Ba₆Ni₅O₁₅ (R32, rhombohedral) by GW (G₀W₀@HSE06) → computed widest band gap in the vicinity of the Fermi level 3.426 eV, computed ε(lowest unoccupied) − ε(highest occupied) 3.426 eV